| Crystal | Symmetry | System | Method | Result |
|---|---|---|---|---|
| Pt2Tl3 | R-3c | (01-12)-oriented surface | r2SCAN | work function φ 3.99 eV |
| Sc4Ir7Ge6 | Im-3m | - | r2SCAN | G 112 GPa; Young modulus 282 GPa |
| Cu3SiSe4 | I-42m | - | HSE06+D3 | formation energy from the elements -0.32 eV per atom |
| Sr3ZrTi2O9 | C2/m | - | HSE06 | V/N 12.5 Å^3/atom |
| Ta5W | C2/m | vacancy: Ta1 | r²SCAN, with the LDA for the positron | bulk positron lifetime 111 ps; share of the positron within 2 Å of the missing Ta1 84 % |
| Cs3Na(O2)4 | I-42m | - | HSE06 | calculated smallest direct band-gap energy E_g,dir 2.53 eV |
| Hf5TiN6 | C2/m | - | r2SCAN | formation energy from the elements -1.88 eV per atom |
| Ti2AlO | P6_3/mmc | (10-10)-oriented surface | r2SCAN | work function φ 3.64 eV |
| Ca6ZrO8 | Fm-3m | - | r²SCAN0 | net spin moment 0.00 Bohr magnetons per atom |
| FeIr4 | I4/m | (1 2 1)-oriented surface | r2SCAN | surface energy γ 2.41 J m⁻² |
| Ti3Cd3O | Fd-3m | - | r²SCAN+rVV10 | formation energy from the elements -0.72 eV per atom |
| Sc3AgGa2 | P-3m1 | (01-14)-oriented surface | r2SCAN | surface energy γ 1.29 J m⁻² |
| Y2Co2Al | Immm | - | r2SCAN | G 36 GPa; Young modulus 95 GPa |
| FePd4 | I4/m | - | r2SCAN | maximum atomic magnetic moment μ_max 3.56 μ_B; μ_0M 0.74 T; magnitude of the spin polarization at the Fermi level 75 %; ferromagnetic stabilization energy relative to the lowest competing magnetic order 15 meV per magnetic atom |
| Li23TlNb8O32 | Cm | - | HSE06 | net spin moment 0.00 Bohr magnetons per atom |
| Mo9O26 | P2/c | - | r²SCANh | net spin moment 0.03 Bohr magnetons per atom |